First-principles data

According to SevenNet-l3i5 (machine-learned potential), CeIrAl4Ga2 in P4/mmm, No. 123 (+6.75% [110]/[001] shear strain) has a strain energy Es of 7.348 meV atom⁻¹ and a shearing stress of 1.862 GPa.

According to PBEsol, Fe2Co3Ga in P-3m1 (+3% biaxial strain in the (0001) plane) has a magnetization M of 1.62 Bohr magnetons per atom.

At the PBEsol level, V2AlO6 in C2/m, No. 12 (lattice parameters set to V2InO6 values) shows a magnetization M of 0.11 Bohr magnetons per atom.

According to PBEsol, MnAu6Ag2 in C2/m has a minimum optical phonon frequency ω_min at the Γ point (imaginary modes negative) of 49.07 1/cm.

At the WC level, RuNiPtIn in F-43m shows an electronic DOS in a window of about ±0.2 eV centered on the Fermi energy of 1.294 states/eV per atom, a mean magnitude of the group velocity on the Fermi surface of 1.677 10⁵ m/s, a spin polarisation in the vicinity of the Fermi level of -27.25 % and a highest spin moment of any atom of 0.776 μB.

According to PBEsol, MnPtSi2 in P21, No. 4 has an average volume per atom of 12.9 Å^3/atom.

At the SevenNet-l3i5 (machine-learned potential) level, Ni3In2 in Fddd, No. 70 shows an average volume per atom of 15.3 Å^3/atom.

According to HSE06@PBE, La2AlLuO6 in Pm, No. 6 (+1% uniaxial strain parallel to [001]) has a theoretical minimum direct band gap of 5.168 eV.

According to HSE06, AlB2N2P in P3m1, No. 156 (P = 4 GPa) has an average volume per atom of 9.2 Å^3/atom.

At the OFR2 level, Ni3Ag2In in C2, No. 5 (P = 10 GPa) shows a theoretical band gap Eg of 0.00 eV.

According to r²SCAN, Hf6RhSn2 in P-62m, No. 189 has a formation energy of -0.50 eV per atom.

According to WC, CaAl2Te4 in P-42m has a theoretical band gap Eg of 1.13 eV.